Calculated properties

compound, system, theory, remark, "min(a, b, c) [angstrom]", second-longest lattice constant [angstrom], longest cell parameter [angstrom], volume per f.u. [Å3], maximum deviation of the atoms from their ideal crystallographic positions [angstrom]
anatase TiO2 with 2 Ga for Ti and 1 Mo for Ti in 16 formula units, "lowest arrangement found, stress-free, space group P-4m2", r2SCAN+rVV10, not checked against measurements, 3.769, 3.769, 9.612, 34.14, 0.09
P-substituted anatase TiO₂ with 4 of the Ti atoms replaced and 1 removed in every 16 formula units, "most stable of the configurations tested, unstressed, P1 space group", r2SCAN+rVV10, not checked against measurements, 3.746, 3.995, 9.599, 35.91, 1.25